DFT results

According to r2SCAN+rVV10, B(i) in alpha-germanium selenide (remark: this charge state isn't settled) has a distance from the B atom to its nearest neighbour, Se (charge +3) of 2.08 Å, a distance from the B atom to its nearest neighbour, Se (charge +1) of 2.06 Å and a distance from the B atom to its nearest neighbour, Se (charge 0) of 2.06 Å.

At the HSE06 level, B(Ge) in ordered GeSe0.75S0.25 (space group P-1, triclinic) (an ordered alloy, on the 2i site with 3 Se neighbours at a mean 2.55 Å) shows a distance from the B atom to its nearest neighbour, Se (charge +1) of 1.94 Å, a displacement of the B atom from the lattice site (charge +1) of 1.19 Å, a distance from the B atom to its nearest neighbour, Se (charge -1) of 2.06 Å and a displacement of the B atom from the lattice site (charge -1) of 0.56 Å.